Calculated properties

Calculations on HCOO adsorbed on ethylbenzene-precovered Mo(110) (1.7 PhEt/nm²) (1.75 nm² cell, PhEt: ethylbenzene) with rev-vdW-DF2 (remark: the search may have missed a lower arrangement of the layer) yield a net QTAIM charge on the adsorbate of -1.37 e, a work function change upon adsorption, ΔΦ of -0.02 eV and a wavenumber of the stiffest harmonic adsorbate mode of 2957 1/cm.
Calculations on adsorbed CH₃CNC on Ru(101̄5) with rev-vdW-DF2 yield a net QTAIM charge on the adsorbate of -0.76 e, an adsorbate-induced work function change, one adsorbate per 1.35 nm² of -0.15 eV and a wavenumber of the stiffest harmonic adsorbate mode of 3032 1/cm.